Computed values

With DFT-r2SCAN, we obtain for tetragonal cesium potassium oxide (CsKO) in P4/nmm a calculated band gap of 1.95 eV. With DFT-r2SCAN, we obtain for orthorhombic yttrium osmium boride (YOsB) in Pnma (spin-restricted) a calculated band gap of 0.00 eV.